r2SCANh run on Li3BrICl in Cc, +1.5% biaxial strain in the (100) plane, other dimensions held finished: calculated band gap = 5.59 eV
r2SCAN+D3(BJ) run on hexagonal HgO, +0.8% uniaxial strain along [0001] (remark: without LO-TO splitting) finished: highest-frequency Γ mode without LO–TO splitting = 595 cm-1
SevenNet-l3i5 (machine-learned potential) run on Sn2GeSi9 in P3m1, -1.2% uniaxial strain along [0001] finished: volume = 22.9 Å³/atom
r2SCAN+SOC run on barium cadmium copper phosphide BaCdCu2P2 in P-3m1, on the lattice of BaMgCu2P2 finished: D(E) averaged from about 0.2 eV below to about 0.2 eV above EF = 0.089 states/eV per atom
MS0 run on tin lead silicide Sn2PbSi5 in Cmm2 finished: D(E) averaged from about 0.2 eV below to about 0.2 eV above EF = 0.021 states/eV per atom
r2SCAN+SOC run on potassium palladium platinum hydride K4PdPtH4 in Cmmm finished: electron band mass = 0.36 m_e
PET-OMAD-S (machine-learned potential) run on yttrium zirconium titanium nitride Y3Zr2TiN6 in C2/m finished: polycrystalline shear wave velocity = 4.732 km s⁻¹, elastic Debye temperature θD = 673.2 K
DFT-LDA run on thallium indium fluoride TlInF2 in Imma finished: ΔHf = -1.76 eV atom⁻¹